We ran HSE06 ΔSCF on r2SCAN+rVV10 geometries on a C atom (bonded to H, 2 C and Ru; one of 9 alike) of intact adsorbed (benzene)(1,3-cyclohexadiene)ruthenium on dried amorphous SiO₂ substrate with exposed, strained silicon sites and 1.4 × 10¹⁴ free OH groups per cm² (0.69 nm⁻² coverage) (remark: its lab check passed, but had no case like this; one small patch, and a learned potential made the glass; the surface is metastable, as it has a lower form) and found that its C 1s BE (vs. E_vac of the adsorbate-free surface, one-point calibration to experiment) is 292.37 eV. We ran HSE06 ΔSCF on r2SCAN+rVV10 geometries on a C atom (in C3H9Si; bonded to 3 H and Si; one of 3 alike) of reacted SiMe3F (split into C3H9Si (on O) and F (on Hf)) on hydroxylated monoclinic HfO₂(1̄11) surface (2.3 terminal OH/nm², 2.3 bridging OH/nm²) (0.76 nm⁻² coverage) (remark: its lab check passed, but had no case like this; other products may be lower) and found that its C 1s BE (vs. E_vac of the adsorbate-free surface, one-point calibration to experiment) is 289.84 eV.